Relaxed structures from a DFT study of OH adsorbed on Ir(111) precovered with 1.9 (Cp) per nm²

They can include metastable forms and reference structures, such as a clean host or a free molecule. Learned potentials proposed many of the starting structures, and made any amorphous part.

A slab (C15H16Ir150O), relaxed in rev-vdW-DF2 with the first 100 atoms held:
182
Lattice="13.643 0 0 -6.8215 11.8152 0 0 0 27.5" pbc="T T F"
Ir 1.364 0.788 6
Ir 4.093 0.788 6
Ir 6.821 0.788 6
Ir 9.55 0.788 6
Ir 12.279 0.788 6
Ir 0 3.151 6
Ir 2.729 3.151 6
Ir 5.457 3.151 6
Ir 8.186 3.151 6
Ir 10.914 3.151 6
Ir -1.364 5.514 6
Ir 1.364 5.514 6
Ir 4.093 5.514 6
Ir 6.822 5.514 6
Ir 9.55 5.514 6
Ir -2.729 7.877 6
Ir 0 7.877 6
Ir 2.729 7.877 6
Ir 5.457 7.877 6
Ir 8.186 7.877 6
Ir -4.093 10.24 6
Ir -1.364 10.24 6
Ir 1.364 10.24 6
Ir 4.093 10.24 6
Ir 6.822 10.24 6
Ir 0 0 8.228
Ir 2.729 0 8.228
Ir 5.457 0 8.228
Ir 8.186 0 8.228
Ir 10.914 0 8.228
Ir -1.364 2.363 8.228
Ir 1.364 2.363 8.228
Ir 4.093 2.363 8.228
Ir 6.822 2.363 8.228
Ir 9.55 2.363 8.228
Ir -2.729 4.726 8.228
Ir 0 4.726 8.228
Ir 2.729 4.726 8.228
Ir 5.457 4.726 8.228
Ir 8.186 4.726 8.228
Ir -4.093 7.089 8.228
Ir -1.364 7.089 8.228
Ir 1.364 7.089 8.228
Ir 4.093 7.089 8.228
Ir 6.821 7.089 8.228
Ir -5.457 9.452 8.228
Ir -2.729 9.452 8.228
Ir 0 9.452 8.228
Ir 2.729 9.452 8.228
Ir 5.457 9.452 8.228
Ir 0 1.575 10.456
Ir 2.729 1.575 10.456
Ir 5.457 1.575 10.456
Ir 8.186 1.575 10.456
Ir 10.914 1.575 10.456
Ir -1.364 3.938 10.456
Ir 1.364 3.938 10.456
Ir 4.093 3.938 10.456
Ir 6.822 3.938 10.456
Ir 9.55 3.938 10.456
Ir -2.729 6.301 10.456
Ir 0 6.301 10.456
Ir 2.729 6.301 10.456
Ir 5.457 6.301 10.456
Ir 8.186 6.301 10.456
Ir -4.093 8.665 10.456
Ir -1.364 8.665 10.456
Ir 1.364 8.665 10.456
Ir 4.093 8.665 10.456
Ir 6.821 8.665 10.456
Ir -5.457 11.027 10.456
Ir -2.729 11.027 10.456
Ir 0 11.027 10.456
Ir 2.729 11.027 10.456
Ir 5.457 11.027 10.456
Ir 1.364 0.788 12.684
Ir 4.093 0.788 12.684
Ir 6.821 0.788 12.684
Ir 9.55 0.788 12.684
Ir 12.279 0.788 12.684
Ir 0 3.151 12.684
Ir 2.729 3.151 12.684
Ir 5.457 3.151 12.684
Ir 8.186 3.151 12.684
Ir 10.914 3.151 12.684
Ir -1.364 5.514 12.684
Ir 1.364 5.514 12.684
Ir 4.093 5.514 12.684
Ir 6.822 5.514 12.684
Ir 9.55 5.514 12.684
Ir -2.729 7.877 12.684
Ir 0 7.877 12.684
Ir 2.729 7.877 12.684
Ir 5.457 7.877 12.684
Ir 8.186 7.877 12.684
Ir -4.093 10.24 12.684
Ir -1.364 10.24 12.684
Ir 1.364 10.24 12.684
Ir 4.093 10.24 12.684
Ir 6.822 10.24 12.684
Ir 0.001 0.014 14.909
Ir 8.187 0.01 14.914
Ir 10.916 0.017 14.901
Ir 1.352 2.35 14.914
Ir 9.541 2.341 14.939
Ir 4.099 2.368 14.897
Ir 6.839 2.368 14.948
Ir 12.279 2.36 14.909
Ir -0.006 4.718 14.901
Ir 2.736 4.72 14.901
Ir 5.462 4.72 14.911
Ir 8.176 4.719 14.906
Ir 10.915 4.72 14.9
Ir -4.095 7.101 14.908
Ir -1.366 7.102 14.901
Ir 1.363 7.084 14.89
Ir 4.114 7.075 14.91
Ir 6.816 7.077 14.898
Ir -5.444 9.438 14.918
Ir -2.73 9.449 14.909
Ir -0.013 9.437 14.904
Ir 2.727 9.451 14.889
Ir 5.46 9.451 14.893
Ir -4.09 11.811 14.898
Ir -1.368 11.811 14.902
Ir 9.545 3.966 17.046
Ir -2.731 6.276 17.043
Ir 8.196 6.309 17.044
Ir 0.023 11.019 17.05
Ir 5.45 10.988 17.046
Ir 5.434 1.542 17.056
Ir 2.736 1.568 17.071
Ir 4.064 3.926 17.14
Ir -1.361 3.974 17.145
Ir 1.383 3.959 17.056
Ir 0.022 6.302 17.068
Ir 2.697 6.319 17.053
Ir 1.38 8.655 17.073
Ir 4.087 8.681 17.076
Ir 6.801 8.679 17.067
Ir -5.47 11.034 17.051
Ir 2.728 10.989 17.067
Ir -2.73 11.052 17.148
Ir 8.181 1.564 17.169
Ir 10.915 1.564 17.227
Ir 6.823 3.941 17.24
Ir 0.03 1.572 17.276
Ir 5.438 6.333 17.27
Ir -4.123 8.661 17.273
Ir -1.334 8.655 17.27
O 8.153 1.507 19.193
C 11.088 2.477 19.247
C -1.367 3.38 19.19
C 4.572 4.215 19.189
C -2.725 10.461 19.193
C -0.632 1.102 19.311
C 11.523 1.109 19.29
C -0.185 2.468 19.276
C 5.949 3.642 19.253
C 6.913 4.704 19.299
C 4.766 5.696 19.273
C 6.172 5.996 19.312
C -3.467 8.18 19.31
C -1.977 8.182 19.308
C -3.91 9.548 19.271
C -1.539 9.552 19.271
H 8.104 0.561 19.425
H 6.171 2.635 19.613
H 10.108 2.788 19.613
H 10.933 0.295 19.713
H 0.77 2.806 19.683
H 7.91 4.6 19.729
H 3.995 6.355 19.675
H -1.4 7.368 19.747
H -4.864 9.885 19.679
H -0.584 9.89 19.675
H -0.068 0.28 19.753
H 3.8 3.765 19.824
H -1.37 4.272 19.829
H 6.592 6.901 19.753
H -4.036 7.361 19.753
H -2.725 11.35 19.836

A slab (C15H16Ir150O), relaxed in rev-vdW-DF2 with the first 100 atoms held:
182
Lattice="13.643 0 0 -6.8215 11.8152 0 0 0 27.5" pbc="T T F"
Ir 1.364 0.788 6
Ir 4.093 0.788 6
Ir 6.821 0.788 6
Ir 9.55 0.788 6
Ir 12.279 0.788 6
Ir 0 3.151 6
Ir 2.729 3.151 6
Ir 5.457 3.151 6
Ir 8.186 3.151 6
Ir 10.914 3.151 6
Ir -1.364 5.514 6
Ir 1.364 5.514 6
Ir 4.093 5.514 6
Ir 6.822 5.514 6
Ir 9.55 5.514 6
Ir -2.729 7.877 6
Ir 0 7.877 6
Ir 2.729 7.877 6
Ir 5.457 7.877 6
Ir 8.186 7.877 6
Ir -4.093 10.24 6
Ir -1.364 10.24 6
Ir 1.364 10.24 6
Ir 4.093 10.24 6
Ir 6.822 10.24 6
Ir 0 0 8.228
Ir 2.729 0 8.228
Ir 5.457 0 8.228
Ir 8.186 0 8.228
Ir 10.914 0 8.228
Ir -1.364 2.363 8.228
Ir 1.364 2.363 8.228
Ir 4.093 2.363 8.228
Ir 6.822 2.363 8.228
Ir 9.55 2.363 8.228
Ir -2.729 4.726 8.228
Ir 0 4.726 8.228
Ir 2.729 4.726 8.228
Ir 5.457 4.726 8.228
Ir 8.186 4.726 8.228
Ir -4.093 7.089 8.228
Ir -1.364 7.089 8.228
Ir 1.364 7.089 8.228
Ir 4.093 7.089 8.228
Ir 6.821 7.089 8.228
Ir -5.457 9.452 8.228
Ir -2.729 9.452 8.228
Ir 0 9.452 8.228
Ir 2.729 9.452 8.228
Ir 5.457 9.452 8.228
Ir 0 1.575 10.456
Ir 2.729 1.575 10.456
Ir 5.457 1.575 10.456
Ir 8.186 1.575 10.456
Ir 10.914 1.575 10.456
Ir -1.364 3.938 10.456
Ir 1.364 3.938 10.456
Ir 4.093 3.938 10.456
Ir 6.822 3.938 10.456
Ir 9.55 3.938 10.456
Ir -2.729 6.301 10.456
Ir 0 6.301 10.456
Ir 2.729 6.301 10.456
Ir 5.457 6.301 10.456
Ir 8.186 6.301 10.456
Ir -4.093 8.665 10.456
Ir -1.364 8.665 10.456
Ir 1.364 8.665 10.456
Ir 4.093 8.665 10.456
Ir 6.821 8.665 10.456
Ir -5.457 11.027 10.456
Ir -2.729 11.027 10.456
Ir 0 11.027 10.456
Ir 2.729 11.027 10.456
Ir 5.457 11.027 10.456
Ir 1.364 0.788 12.684
Ir 4.093 0.788 12.684
Ir 6.821 0.788 12.684
Ir 9.55 0.788 12.684
Ir 12.279 0.788 12.684
Ir 0 3.151 12.684
Ir 2.729 3.151 12.684
Ir 5.457 3.151 12.684
Ir 8.186 3.151 12.684
Ir 10.914 3.151 12.684
Ir -1.364 5.514 12.684
Ir 1.364 5.514 12.684
Ir 4.093 5.514 12.684
Ir 6.822 5.514 12.684
Ir 9.55 5.514 12.684
Ir -2.729 7.877 12.684
Ir 0 7.877 12.684
Ir 2.729 7.877 12.684
Ir 5.457 7.877 12.684
Ir 8.186 7.877 12.684
Ir -4.093 10.24 12.684
Ir -1.364 10.24 12.684
Ir 1.364 10.24 12.684
Ir 4.093 10.24 12.684
Ir 6.822 10.24 12.684
Ir 0.004 0.003 14.914
Ir -1.353 2.358 14.907
Ir 4.095 2.352 14.884
Ir 6.833 2.366 14.895
Ir 9.557 2.377 14.915
Ir 0 4.723 14.896
Ir 2.732 4.724 14.885
Ir 5.475 4.727 14.889
Ir 8.192 4.727 14.912
Ir 10.896 4.72 14.906
Ir -1.373 7.105 14.895
Ir 1.366 7.103 14.905
Ir 4.068 7.077 14.934
Ir 6.836 7.089 14.912
Ir 9.535 7.084 14.902
Ir -2.72 9.443 14.915
Ir 2.716 9.442 14.911
Ir -5.455 9.47 14.912
Ir -0.003 9.451 14.912
Ir 5.456 9.456 14.904
Ir -4.109 11.809 14.904
Ir -1.356 11.808 14.9
Ir 1.362 11.81 14.903
Ir 4.099 11.812 14.902
Ir 1.349 2.375 14.952
Ir 2.777 1.591 17.049
Ir 4.14 3.902 17.046
Ir -2.724 6.312 17.041
Ir -0.051 6.291 17.016
Ir -2.741 11.045 17.05
Ir 8.194 1.549 17.056
Ir 5.456 1.571 17.072
Ir 10.904 1.581 17.054
Ir -1.355 3.949 17.063
Ir 6.804 3.921 17.143
Ir 1.388 3.974 17.117
Ir 2.76 6.276 17.119
Ir 5.44 6.312 17.053
Ir 6.819 8.647 17.058
Ir -4.1 8.671 17.067
Ir 4.099 8.657 17.079
Ir 2.751 11.037 17.055
Ir 5.431 11.01 17.156
Ir 0.002 11.056 17.157
Ir -0.005 1.61 17.274
Ir 9.572 3.917 17.282
Ir 8.171 6.323 17.281
Ir -1.395 8.668 17.27
Ir 1.387 8.665 17.257
Ir -5.443 11.015 17.278
O 1.992 5.179 18.859
C 7.306 4.204 19.195
H 2.784 4.716 19.21
C 0.008 10.448 19.199
C 5.946 11.3 19.2
C 1.462 0.01 19.316
C 12.943 0.968 19.276
C 0.7 1.291 19.315
C 8.687 3.637 19.277
C 9.649 4.706 19.318
C 7.493 5.686 19.277
C 8.898 5.994 19.318
C -0.737 8.17 19.305
C 0.752 8.168 19.299
C -1.179 9.538 19.272
C 1.191 9.536 19.273
C 7.334 10.747 19.279
H 12.16 1.617 19.672
H 8.87 2.637 19.673
H 6.714 6.337 19.676
H -1.304 7.346 19.741
H 1.325 7.331 19.699
H 7.527 9.752 19.684
H -2.131 9.877 19.683
H 2.151 9.872 19.667
H 1.107 2.203 19.753
H 6.532 3.751 19.826
H 10.643 4.623 19.758
H 9.314 6.899 19.764
H 5.182 10.844 19.843
H 0.007 11.336 19.844
H -4.363 11.758 19.752

A slab (C15H16Ir150O), relaxed in rev-vdW-DF2 with the first 100 atoms held:
182
Lattice="13.643 0 0 -6.8215 11.8152 0 0 0 27.5" pbc="T T F"
Ir 1.364 0.788 6
Ir 4.093 0.788 6
Ir 6.821 0.788 6
Ir 9.55 0.788 6
Ir 12.279 0.788 6
Ir 0 3.151 6
Ir 2.729 3.151 6
Ir 5.457 3.151 6
Ir 8.186 3.151 6
Ir 10.914 3.151 6
Ir -1.364 5.514 6
Ir 1.364 5.514 6
Ir 4.093 5.514 6
Ir 6.822 5.514 6
Ir 9.55 5.514 6
Ir -2.729 7.877 6
Ir 0 7.877 6
Ir 2.729 7.877 6
Ir 5.457 7.877 6
Ir 8.186 7.877 6
Ir -4.093 10.24 6
Ir -1.364 10.24 6
Ir 1.364 10.24 6
Ir 4.093 10.24 6
Ir 6.822 10.24 6
Ir 0 0 8.228
Ir 2.729 0 8.228
Ir 5.457 0 8.228
Ir 8.186 0 8.228
Ir 10.914 0 8.228
Ir -1.364 2.363 8.228
Ir 1.364 2.363 8.228
Ir 4.093 2.363 8.228
Ir 6.822 2.363 8.228
Ir 9.55 2.363 8.228
Ir -2.729 4.726 8.228
Ir 0 4.726 8.228
Ir 2.729 4.726 8.228
Ir 5.457 4.726 8.228
Ir 8.186 4.726 8.228
Ir -4.093 7.089 8.228
Ir -1.364 7.089 8.228
Ir 1.364 7.089 8.228
Ir 4.093 7.089 8.228
Ir 6.821 7.089 8.228
Ir -5.457 9.452 8.228
Ir -2.729 9.452 8.228
Ir 0 9.452 8.228
Ir 2.729 9.452 8.228
Ir 5.457 9.452 8.228
Ir 0 1.575 10.456
Ir 2.729 1.575 10.456
Ir 5.457 1.575 10.456
Ir 8.186 1.575 10.456
Ir 10.914 1.575 10.456
Ir -1.364 3.938 10.456
Ir 1.364 3.938 10.456
Ir 4.093 3.938 10.456
Ir 6.822 3.938 10.456
Ir 9.55 3.938 10.456
Ir -2.729 6.301 10.456
Ir 0 6.301 10.456
Ir 2.729 6.301 10.456
Ir 5.457 6.301 10.456
Ir 8.186 6.301 10.456
Ir -4.093 8.665 10.456
Ir -1.364 8.665 10.456
Ir 1.364 8.665 10.456
Ir 4.093 8.665 10.456
Ir 6.821 8.665 10.456
Ir -5.457 11.027 10.456
Ir -2.729 11.027 10.456
Ir 0 11.027 10.456
Ir 2.729 11.027 10.456
Ir 5.457 11.027 10.456
Ir 1.364 0.788 12.684
Ir 4.093 0.788 12.684
Ir 6.821 0.788 12.684
Ir 9.55 0.788 12.684
Ir 12.279 0.788 12.684
Ir 0 3.151 12.684
Ir 2.729 3.151 12.684
Ir 5.457 3.151 12.684
Ir 8.186 3.151 12.684
Ir 10.914 3.151 12.684
Ir -1.364 5.514 12.684
Ir 1.364 5.514 12.684
Ir 4.093 5.514 12.684
Ir 6.822 5.514 12.684
Ir 9.55 5.514 12.684
Ir -2.729 7.877 12.684
Ir 0 7.877 12.684
Ir 2.729 7.877 12.684
Ir 5.457 7.877 12.684
Ir 8.186 7.877 12.684
Ir -4.093 10.24 12.684
Ir -1.364 10.24 12.684
Ir 1.364 10.24 12.684
Ir 4.093 10.24 12.684
Ir 6.822 10.24 12.684
Ir 5.455 0.011 14.907
Ir 8.183 0.011 14.9
Ir 4.106 2.349 14.917
Ir 9.536 2.346 14.902
Ir 1.367 2.362 14.892
Ir 6.82 2.36 14.909
Ir 12.277 2.363 14.889
Ir -2.728 4.735 14.913
Ir -0.002 4.746 14.912
Ir 2.728 4.732 14.902
Ir 5.461 4.721 14.899
Ir 8.183 4.723 14.901
Ir -4.076 7.095 14.944
Ir -1.372 7.07 14.939
Ir 1.359 7.093 14.908
Ir 4.086 7.086 14.9
Ir 6.826 7.094 14.895
Ir -5.454 9.448 14.91
Ir -2.739 9.444 14.91
Ir 0.009 9.443 14.909
Ir 2.711 9.446 14.912
Ir 5.464 9.447 14.902
Ir -6.8 11.804 14.91
Ir -4.1 11.806 14.898
Ir 4.092 11.811 14.889
Ir 9.57 3.925 17.044
Ir -1.373 8.691 17.044
Ir -2.718 11.037 17.044
Ir -0.004 11.014 17.04
Ir -0.007 1.59 17.076
Ir 2.707 1.592 17.068
Ir 10.929 1.569 17.074
Ir -1.361 3.902 17.075
Ir 1.359 3.903 17.055
Ir 4.069 3.948 17.052
Ir 6.818 3.967 17.146
Ir 2.758 6.284 17.142
Ir 5.455 6.3 17.069
Ir 8.161 6.273 17.05
Ir 4.115 8.683 17.052
Ir 6.788 8.653 17.142
Ir 2.753 11.042 17.067
Ir 5.431 11.048 17.051
Ir -2.739 6.283 17.158
Ir 0.004 6.281 17.25
Ir -4.089 8.667 17.24
Ir 5.426 1.574 17.275
Ir 8.213 1.569 17.273
Ir 1.383 8.697 17.261
Ir -5.474 11.059 17.271
C 6.821 3.379 19.194
O -2.908 6.148 19.179
C 2.269 6.593 19.188
C 7.296 8.946 19.189
C 6.081 1.099 19.315
C 7.571 1.103 19.314
C 5.636 2.467 19.272
C 8.007 2.472 19.274
C 0.884 6.035 19.27
C -0.068 7.108 19.306
C 2.088 8.075 19.261
C 0.685 8.388 19.309
C 8.669 8.365 19.254
C -4.003 9.422 19.301
C 7.498 10.427 19.275
C -4.738 10.719 19.314
H -2.786 5.201 19.384
H 8.883 7.356 19.609
H 4.681 2.806 19.675
H 8.962 2.812 19.677
H 0.689 5.038 19.668
H -1.088 7.006 19.686
H 2.871 8.729 19.651
H -3.009 9.312 19.737
H 6.73 11.089 19.677
H 5.511 0.282 19.759
H 8.149 0.29 19.755
H 6.82 4.27 19.833
H 3.041 6.142 19.822
H 6.522 8.499 19.824
H 0.271 9.295 19.752
H -4.313 11.621 19.756

A slab (C15H16Ir150O), relaxed in rev-vdW-DF2 with the first 100 atoms held:
182
Lattice="13.643 0 0 -6.8215 11.8152 0 0 0 27.5" pbc="T T F"
Ir 1.364 0.788 6
Ir 4.093 0.788 6
Ir 6.821 0.788 6
Ir 9.55 0.788 6
Ir 12.279 0.788 6
Ir 0 3.151 6
Ir 2.729 3.151 6
Ir 5.457 3.151 6
Ir 8.186 3.151 6
Ir 10.914 3.151 6
Ir -1.364 5.514 6
Ir 1.364 5.514 6
Ir 4.093 5.514 6
Ir 6.822 5.514 6
Ir 9.55 5.514 6
Ir -2.729 7.877 6
Ir 0 7.877 6
Ir 2.729 7.877 6
Ir 5.457 7.877 6
Ir 8.186 7.877 6
Ir -4.093 10.24 6
Ir -1.364 10.24 6
Ir 1.364 10.24 6
Ir 4.093 10.24 6
Ir 6.822 10.24 6
Ir 0 0 8.228
Ir 2.729 0 8.228
Ir 5.457 0 8.228
Ir 8.186 0 8.228
Ir 10.914 0 8.228
Ir -1.364 2.363 8.228
Ir 1.364 2.363 8.228
Ir 4.093 2.363 8.228
Ir 6.822 2.363 8.228
Ir 9.55 2.363 8.228
Ir -2.729 4.726 8.228
Ir 0 4.726 8.228
Ir 2.729 4.726 8.228
Ir 5.457 4.726 8.228
Ir 8.186 4.726 8.228
Ir -4.093 7.089 8.228
Ir -1.364 7.089 8.228
Ir 1.364 7.089 8.228
Ir 4.093 7.089 8.228
Ir 6.821 7.089 8.228
Ir -5.457 9.452 8.228
Ir -2.729 9.452 8.228
Ir 0 9.452 8.228
Ir 2.729 9.452 8.228
Ir 5.457 9.452 8.228
Ir 0 1.575 10.456
Ir 2.729 1.575 10.456
Ir 5.457 1.575 10.456
Ir 8.186 1.575 10.456
Ir 10.914 1.575 10.456
Ir -1.364 3.938 10.456
Ir 1.364 3.938 10.456
Ir 4.093 3.938 10.456
Ir 6.822 3.938 10.456
Ir 9.55 3.938 10.456
Ir -2.729 6.301 10.456
Ir 0 6.301 10.456
Ir 2.729 6.301 10.456
Ir 5.457 6.301 10.456
Ir 8.186 6.301 10.456
Ir -4.093 8.665 10.456
Ir -1.364 8.665 10.456
Ir 1.364 8.665 10.456
Ir 4.093 8.665 10.456
Ir 6.821 8.665 10.456
Ir -5.457 11.027 10.456
Ir -2.729 11.027 10.456
Ir 0 11.027 10.456
Ir 2.729 11.027 10.456
Ir 5.457 11.027 10.456
Ir 1.364 0.788 12.684
Ir 4.093 0.788 12.684
Ir 6.821 0.788 12.684
Ir 9.55 0.788 12.684
Ir 12.279 0.788 12.684
Ir 0 3.151 12.684
Ir 2.729 3.151 12.684
Ir 5.457 3.151 12.684
Ir 8.186 3.151 12.684
Ir 10.914 3.151 12.684
Ir -1.364 5.514 12.684
Ir 1.364 5.514 12.684
Ir 4.093 5.514 12.684
Ir 6.822 5.514 12.684
Ir 9.55 5.514 12.684
Ir -2.729 7.877 12.684
Ir 0 7.877 12.684
Ir 2.729 7.877 12.684
Ir 5.457 7.877 12.684
Ir 8.186 7.877 12.684
Ir -4.093 10.24 12.684
Ir -1.364 10.24 12.684
Ir 1.364 10.24 12.684
Ir 4.093 10.24 12.684
Ir 6.822 10.24 12.684
Ir 6.823 2.35 14.872
Ir -1.359 2.378 14.916
Ir 1.369 2.359 14.895
Ir 4.09 2.35 14.898
Ir 9.558 2.363 14.896
Ir -2.727 4.725 14.917
Ir -0.015 4.717 14.909
Ir 2.73 4.724 14.892
Ir 5.46 4.73 14.903
Ir 8.196 4.728 14.908
Ir -1.376 7.079 14.906
Ir 1.369 7.094 14.908
Ir 4.119 7.098 14.948
Ir 6.822 7.097 14.879
Ir 0.007 9.447 14.899
Ir 2.735 9.45 14.909
Ir -5.45 9.469 14.898
Ir -2.727 9.457 14.899
Ir 5.445 9.454 14.893
Ir -6.812 11.805 14.918
Ir -4.091 11.81 14.91
Ir -1.377 11.792 14.915
Ir 1.387 11.805 14.915
Ir 4.081 11.812 14.906
Ir 9.551 7.072 14.965
Ir 5.487 1.588 17.048
Ir 6.813 3.869 17.044
Ir 6.816 8.704 17.033
Ir 5.465 11.043 17.045
Ir -0.01 1.588 17.051
Ir 2.736 1.609 17.147
Ir 8.178 1.584 17.07
Ir 10.908 1.57 17.053
Ir 1.387 3.936 17.067
Ir 4.094 3.937 17.083
Ir 0.027 6.31 17.054
Ir 2.731 6.254 17.055
Ir 5.479 6.304 17.12
Ir 8.141 6.34 17.088
Ir 1.341 8.65 17.148
Ir -4.094 8.662 17.052
Ir -1.35 8.672 17.061
Ir -0.012 11.033 17.055
Ir 9.523 3.922 17.155
Ir -1.346 3.919 17.277
Ir -2.742 6.329 17.279
Ir 4.103 8.648 17.266
Ir -5.479 11.036 17.276
Ir -2.699 11.026 17.281
Ir 2.717 11.052 17.281
O 6.803 6.308 18.858
C 2.731 1.021 19.197
C 10.042 4.233 19.201
H 6.79 5.383 19.191
C 1.859 8.937 19.195
C 1.546 0.109 19.274
C 3.917 0.114 19.278
C 11.417 3.649 19.278
C -1.248 4.703 19.316
C 10.254 5.715 19.281
C -1.98 6 19.318
C 3.24 8.364 19.269
C 4.204 9.429 19.315
C 2.054 10.418 19.278
C -4.833 10.556 19.316
C -3.342 10.559 19.32
C 3.46 10.72 19.32
H 0.591 0.45 19.679
H 4.872 0.46 19.678
H 11.591 2.648 19.678
H -0.252 4.606 19.749
H 9.489 6.377 19.689
H 3.427 7.363 19.66
H 5.2 9.332 19.75
H 1.283 11.076 19.683
H 2.73 1.914 19.833
H 9.273 3.794 19.849
H -1.546 6.901 19.754
H 1.093 8.49 19.841
H -5.402 9.736 19.756
H -2.769 9.744 19.764
H 3.881 11.623 19.762

A slab (C15H15Ir150), relaxed in rev-vdW-DF2 with the first 100 atoms held:
180
Lattice="13.643 0 0 -6.8215 11.8152 0 0 0 27.5" pbc="T T F"
Ir 1.364 0.788 6
Ir 4.093 0.788 6
Ir 6.821 0.788 6
Ir 9.55 0.788 6
Ir 12.279 0.788 6
Ir 0 3.151 6
Ir 2.729 3.151 6
Ir 5.457 3.151 6
Ir 8.186 3.151 6
Ir 10.914 3.151 6
Ir -1.364 5.514 6
Ir 1.364 5.514 6
Ir 4.093 5.514 6
Ir 6.822 5.514 6
Ir 9.55 5.514 6
Ir -2.729 7.877 6
Ir 0 7.877 6
Ir 2.729 7.877 6
Ir 5.457 7.877 6
Ir 8.186 7.877 6
Ir -4.093 10.24 6
Ir -1.364 10.24 6
Ir 1.364 10.24 6
Ir 4.093 10.24 6
Ir 6.822 10.24 6
Ir 0 0 8.228
Ir 2.729 0 8.228
Ir 5.457 0 8.228
Ir 8.186 0 8.228
Ir 10.914 0 8.228
Ir -1.364 2.363 8.228
Ir 1.364 2.363 8.228
Ir 4.093 2.363 8.228
Ir 6.822 2.363 8.228
Ir 9.55 2.363 8.228
Ir -2.729 4.726 8.228
Ir 0 4.726 8.228
Ir 2.729 4.726 8.228
Ir 5.457 4.726 8.228
Ir 8.186 4.726 8.228
Ir -4.093 7.089 8.228
Ir -1.364 7.089 8.228
Ir 1.364 7.089 8.228
Ir 4.093 7.089 8.228
Ir 6.821 7.089 8.228
Ir -5.457 9.452 8.228
Ir -2.729 9.452 8.228
Ir 0 9.452 8.228
Ir 2.729 9.452 8.228
Ir 5.457 9.452 8.228
Ir 0 1.575 10.456
Ir 2.729 1.575 10.456
Ir 5.457 1.575 10.456
Ir 8.186 1.575 10.456
Ir 10.914 1.575 10.456
Ir -1.364 3.938 10.456
Ir 1.364 3.938 10.456
Ir 4.093 3.938 10.456
Ir 6.822 3.938 10.456
Ir 9.55 3.938 10.456
Ir -2.729 6.301 10.456
Ir 0 6.301 10.456
Ir 2.729 6.301 10.456
Ir 5.457 6.301 10.456
Ir 8.186 6.301 10.456
Ir -4.093 8.665 10.456
Ir -1.364 8.665 10.456
Ir 1.364 8.665 10.456
Ir 4.093 8.665 10.456
Ir 6.821 8.665 10.456
Ir -5.457 11.027 10.456
Ir -2.729 11.027 10.456
Ir 0 11.027 10.456
Ir 2.729 11.027 10.456
Ir 5.457 11.027 10.456
Ir 1.364 0.788 12.684
Ir 4.093 0.788 12.684
Ir 6.821 0.788 12.684
Ir 9.55 0.788 12.684
Ir 12.279 0.788 12.684
Ir 0 3.151 12.684
Ir 2.729 3.151 12.684
Ir 5.457 3.151 12.684
Ir 8.186 3.151 12.684
Ir 10.914 3.151 12.684
Ir -1.364 5.514 12.684
Ir 1.364 5.514 12.684
Ir 4.093 5.514 12.684
Ir 6.822 5.514 12.684
Ir 9.55 5.514 12.684
Ir -2.729 7.877 12.684
Ir 0 7.877 12.684
Ir 2.729 7.877 12.684
Ir 5.457 7.877 12.684
Ir 8.186 7.877 12.684
Ir -4.093 10.24 12.684
Ir -1.364 10.24 12.684
Ir 1.364 10.24 12.684
Ir 4.093 10.24 12.684
Ir 6.822 10.24 12.684
Ir 0.002 0.015 14.91
Ir 8.185 0.001 14.893
Ir 10.92 0.017 14.902
Ir 1.355 2.35 14.917
Ir -1.362 2.359 14.914
Ir 4.098 2.368 14.903
Ir 6.826 2.381 14.918
Ir 9.56 2.352 14.909
Ir -2.725 4.723 14.904
Ir -0.005 4.719 14.903
Ir 2.736 4.721 14.903
Ir 5.463 4.724 14.915
Ir 8.175 4.72 14.906
Ir -4.095 7.1 14.91
Ir -1.366 7.102 14.901
Ir 1.363 7.085 14.891
Ir 4.113 7.078 14.911
Ir 6.817 7.077 14.9
Ir -5.443 9.438 14.919
Ir -2.729 9.449 14.912
Ir -0.015 9.439 14.912
Ir 2.73 9.452 14.893
Ir 5.461 9.452 14.895
Ir -4.09 11.811 14.9
Ir -1.371 11.81 14.903
Ir 9.54 3.944 17.047
Ir -2.732 6.274 17.044
Ir 8.197 6.305 17.046
Ir 5.45 10.99 17.047
Ir 5.461 1.547 17.063
Ir 2.738 1.568 17.072
Ir 8.185 1.552 17.073
Ir 4.069 3.923 17.146
Ir 1.385 3.958 17.056
Ir 0.022 6.303 17.069
Ir 2.699 6.321 17.053
Ir 1.381 8.659 17.074
Ir 4.088 8.683 17.077
Ir 6.801 8.679 17.069
Ir -5.47 11.034 17.052
Ir 0.034 11.039 17.056
Ir 2.713 11.012 17.075
Ir -2.728 11.054 17.148
Ir -1.364 3.972 17.152
Ir 0.029 1.571 17.273
Ir 10.889 1.566 17.267
Ir 6.834 3.915 17.278
Ir 5.44 6.33 17.268
Ir -4.121 8.659 17.275
Ir -1.332 8.661 17.269
C -1.363 3.371 19.196
C 4.58 4.216 19.193
C -2.725 10.463 19.196
C -0.619 1.093 19.311
C 11.535 1.092 19.309
C -0.178 2.461 19.274
C 11.094 2.46 19.272
C 5.964 3.652 19.275
C 6.921 4.726 19.315
C 4.766 5.699 19.27
C 6.168 6.011 19.314
C -3.461 8.182 19.312
C -1.971 8.189 19.311
C -3.908 9.549 19.274
C -1.536 9.559 19.272
H -0.049 0.273 19.748
H 10.961 0.272 19.743
H 6.152 2.657 19.682
H 0.777 2.803 19.675
H 10.139 2.796 19.678
H 3.987 6.354 19.664
H -1.392 7.374 19.746
H -4.863 9.884 19.682
H -0.58 9.902 19.669
H 3.813 3.769 19.839
H -1.363 4.256 19.844
H 7.916 4.645 19.756
H 6.58 6.92 19.752
H -4.027 7.361 19.754
H -2.727 11.355 19.834
